Computed values

Formula; Space group; System; Theory; Remark; Result
gas-phase reaction Ge(NEt2)2 → Ge(NHEt)(NEt2) + C2H4; -; -; ωB97M(2)//PBE0-D3(BJ); not checked against measurements; ΔH_rxn at 298 K 59.3 kJ/mol
IGZO; P2/m; nearest-neighbor Sn_Ga–H_i pair, no cation disorder, net spin moment 1 μB in charge state +1 and 0 μB in charge state 0, charge state +1 being a metastable configuration; HSE06 hybrid DFT; "one charge is never the lowest (negative U); the pair isn't bound at some charges; such energies were too low in their lab check"; "vertical emission energy for radiative electron capture at charge state +1 0.14 eV; vertical optical transition energy for electron ionization at q = 0 2.86 eV; vertical emission energy for radiative hole capture at charge state 0 0.16 eV; vertical optical ionization energy, hole to the valence band, initial charge state +1 2.88 eV"
a-InGaZnO (In:Ga:Zn = 1:1:2); -; "O atom (bonded to 1 In, 1 Ga and 2 Zn; 2.93 Å from the defect) at an O vacancy holding one H (charge +1; as H on metal; the missing O was bonded to 1 Ga and 2 Zn; nearest metals Ga at 1.8 Å, Zn at 2.0 Å, Zn at 2.5 Å, Zn at 3.5 Å and Zn at 3.7 Å)"; r2SCAN meta-GGA; "not checked against measurements; a learned potential made the glass; without the cell's charged background, about 0.2 eV higher per unit of positive charge; with the core hole its sign may differ"; "initial-state ΔBE(O 1s) vs. the O mean in the defect-free film -0.34 eV; initial-state O 1s core-level shift (CLS) from the same atom's binding energy in the pristine structure 0.17 eV"
amorphous SiO2 with 4.1 OH per nm²; -; "reaction C5H15N2Si* + H* → CH4 + C4H12N2Si* at a full inhibitor layer of tris(dimethylamino)(methyl)silane (bound by SiMe(NMe2)3 + H* → SiC5H15N2* + C2H7N; 1.4 per nm²), 1.45 nm² cell"; transition-state theory on HSE06-D3(BJ)//r2SCAN+rVV10; "r2SCAN+rVV10 missed its lab check on layers' densities and losses; one patch of a glass that a learned potential made; the saddle may be that of another motion; the slab has a lower form"; "log10(r_net / s⁻¹) per site at 150 °C, competing reactions neglected -20.6; log10(r_net / s⁻¹) per site at 250 °C, competing reactions neglected -14.0; log10(r_net / s⁻¹) per site at 350 °C, competing reactions neglected -9.5; log10(r_net / s⁻¹) per site at 450 °C, competing reactions neglected -6.2"